Computed values

Compound; Case; Functional; Remark; Initial-state O 1s binding-energy shift (relative to its element's mean in the defect-free film) [eV]; Initial-state O 1s binding-energy shift (relative to the same atom without the defect) [eV]
In-Ga-Zn oxide (amorphous, 2:1:3 metal atomic ratio); "O atom (bonded to 2 In and 2 Zn; 2.78 Å from the defect) at an O vacancy holding two H (charge 0; as two H on metals; the missing O was bonded to 4 In; nearest metals In at 2.2 Å, In at 2.3 Å, In at 2.4 Å, In at 2.8 Å and Zn at 3.0 Å)"; DFT-r2SCAN; "not checked against measurements; a learned potential made the glass; with the core hole its sign may differ"; -0.11; 0.17
amorphous InGaO_x (In/Ga = 1/5); "O atom (bonded to 1 In and 2 Ga; 3.57 Å from the defect) at an O vacancy (charge 0; the missing O was bonded to 1 In and 2 Ga; nearest metals Ga at 1.6 Å, Ga at 2.1 Å, In at 2.2 Å, Ga at 3.0 Å and Ga at 3.3 Å)"; DFT-r2SCAN; "not checked against measurements; a learned potential made the glass; with the core hole its sign may differ"; -0.38; -0.37
amorphous InGaO_x (In/Ga = 1/2); "O atom (bonded to 1 In and 2 Ga; 3.16 Å from the defect) at an O vacancy (charge 0; the missing O was bonded to 2 In and 1 Ga; nearest metals Ga at 1.4 Å, In at 2.1 Å, In at 2.5 Å, Ga at 2.9 Å and Ga at 3.3 Å)"; DFT-r2SCAN; "not checked against measurements; a learned potential made the glass; with the core hole its sign may differ"; 0.16; 0.00
Ga₂O₃ in the amorphous phase; "O atom (bonded to 4 Ga; 3.47 Å from the defect) at an O vacancy (charge 0; the missing O was bonded to 3 Ga; nearest metals Ga at 1.4 Å, Ga at 1.8 Å, Ga at 2.2 Å, Ga at 2.8 Å and Ga at 3.0 Å)"; DFT-r2SCAN; "not checked against measurements; a learned potential made the glass; with the core hole its sign may differ"; -0.07; 0.04
In-Ga-Zn oxide (amorphous, 3:2:1 metal atomic ratio); "O atom (neighbours Ga at 1.88 Å (which has 4 O), Ga at 2.01 Å (5 O), In at 2.13 Å (5 O), In at 2.45 Å (5 O); 3.39 Å from the defect) at an O vacancy (charge 0; the missing O was bonded to 1 In, 1 Ga and 2 Zn; nearest metals In at 1.7 Å, Zn at 1.9 Å, Zn at 2.2 Å, Ga at 2.6 Å and In at 3.6 Å)"; DFT-r2SCAN; "not checked against measurements; a learned potential made the glass; includes a lasting rearrangement of the glass; with the core hole its sign may differ"; 0.95; -0.41
amorphous InGaZnO4 (cooled at 270 K/ps); "O atom (bonded to 2 In and 2 Ga; 3.61 Å from the defect) at an O vacancy with one H 4.0 Å away (charge +1; as H on metal; the missing O was bonded to 1 In and 2 Zn; the metals nearest to the vacant site are Zn at 1.8 Å, In at 2.2 Å, Zn at 2.3 Å, In at 2.8 Å and Ga at 3.1 Å)"; DFT-r2SCAN; "not checked against measurements; a learned potential made the glass; includes a lasting rearrangement of the glass; without the cell's charged background, about 0.2 eV higher per unit of positive charge; with the core hole its sign may differ"; 0.20; -0.36
amorphous GaZnO_x (Ga/Zn = 1/1); "O atom (bonded to 2 Ga and 1 Zn; 3.20 Å from the defect) at an O vacancy (charge +2; the missing O was bonded to 1 Ga and 3 Zn; nearest metals Ga at 2.1 Å, Zn at 2.2 Å, Zn at 2.3 Å, Zn at 2.4 Å and Zn at 3.7 Å)"; DFT-r2SCAN; "not checked against measurements; a learned potential made the glass; without the cell's charged background, about 0.2 eV higher per unit of positive charge; with the core hole its sign may differ"; 0.43; 0.46
amorphous InZnO_x (In/Zn = 1/5); "O atom (bonded to 1 In and 3 Zn; 3.64 Å from the defect) at an O vacancy (charge +2; the missing O was bonded to 4 Zn; nearest metals Zn at 2.1 Å, Zn at 2.4 Å, Zn at 2.5 Å, Zn at 3.1 Å and Zn at 3.2 Å)"; DFT-r2SCAN; "not checked against measurements; a learned potential made the glass; includes a lasting rearrangement of the glass; without the cell's charged background, about 0.2 eV higher per unit of positive charge; with the core hole its sign may differ"; 0.42; 0.69